Simulation summary

We ran PBEsol+DMFT on CuO (cupric oxide) [I41/a, no. 88] (at the lattice parameters of AgO) and found that its largest long-lived d-shell local moment in the paramagnetic state is 0.024 μB and its largest instantaneous d-shell magnetic moment is 0.883 μB.
When Ir2CuAl [P4mm, no. 99] is calculated with r2SCAN meta-GGA, the computed energy gap is 0.00 eV.